At the HISS level, a near-interface oxygen interstitial in a-HfO2/ML-MoS2 (5.5 Å into the amorphous HfO2 from interface 1, bonded to 1 Hf + 1 O at charge +1, bonded to 3 Hf at charge -2) (remark: one site in one model; shallow levels aren't counted; includes a wider rearrangement of the stack; the defect moves or rebonds away from this site; its depth differs with its charge) shows a stable charge with the Fermi level at the VBM of monolayer MoS2 of 0.00 e and a stable charge with the Fermi level at the CBM of monolayer MoS2 of -2 e.